* Pt2S2SeTe (Cm): PBE+D3(BJ) density of states within about 0.4 eV of the Fermi level 0.250 states/eV per atom
* HfWO5 (I4mm, #107), at p = 12 GPa: r2SCAN meta-GGA volume 17.1 Å³/atom
* PtCoSi (P6_3/mmc, #194): SevenNet-l3i5 (machine-learned potential) volume 12.6 Å³/atom
* YSc2InN4 (I4/mmm, #139): DFT (PBEsol) (remark: doubtful) static permittivity 118.9